{"compound": "potassium hexafluorocobaltate(III)", "space_group": "Fm-3m", "system": "gap: own, wavelength: 589, thickness: 500", "method": "r2SCAN with independent particles and r2SCAN's gap", "independent-particle electronic dielectric constant": 2.32}